Simulation summary

In<sub>2</sub>GaYN<sub>4</sub> (Pm), uniaxial strain ε = +1% along [001]
functional: PBEsol
hole effective mass (harmonic mean over directions): 1.857 mₑ
E<sub>strained</sub> − E<sub>unstrained</sub>: 0.624 meV atom⁻¹
uniaxial stress σ (positive in tension): 1.392 GPa